First-principles data

DFT (PBEsol) gives the (11-20) surface of FeCo3Ni3 (R3m) (4.9 Å film) a work function of 4.48 eV.
DFT-LDA predicts that the (11-20) surface plane of Ir3Pt (R-3m) (t_film = 6.8 Å) has a work function of 4.86 eV.